Calculated properties

With r2SCAN meta-GGA, we obtain for Ta4Cr9 [R-3m] a shear modulus of 93.0 GPa, a Young's modulus E of 245 GPa, a lateral contraction ratio ν of 0.32, a D_calc of 11.1 g/cm3, a bulk modulus under hydrostatic loading of 221 GPa and a universal anisotropy factor A_U of 0.11.